{"formula": "(101) face of α-cristobalite (SiO2) bearing 4.9 single silanols (≡Si–OH) per square nanometre", "case": "reaction O-H* + Ta(OMe)5 → O-Ta(OMe)4* + MeOH (first ligand exchange), computational cell spanning 1.63 nm^2", "xc": "r2SCAN+rVV10", "remark": "not checked against measurements", "initial-state adsorption energy ΔE_ads (negative if energetically favourable) [eV]": -1.48, "energy of reaction ΔE_r (reactants and products both separated) [eV]": -0.88, "net energy change from isolated reactants to isolated products at the most favorable site examined [eV]": -1.25, "ΔE (separated reactants → adsorbed products, before desorption) [eV]": -1.95, "ΔE_des (gaseous product) [eV]": 1.07}